Computed values

InAuNiSn(010) [C2/m], 8.3 Å thick film; DFT-HSE06; calculated band gap: 0.00 eV